Simulation summary

YScAlN3 (space group C2/c)
functional: PW91
hole mass (harmonic mean over directions): 0.380 m_e

Pb2InNbO6 (PIN) (space group P4/mmm)
functional: PBEsol
formation energy: -1.79 eV/atom